Crystal & Case & Functional & Ionization energy [eV] \\
\hline
indium arsenide (InAs) & (110) thin film, about 13 Å thick, with Sb for the outermost As & DFT-LDA & 4.67 \\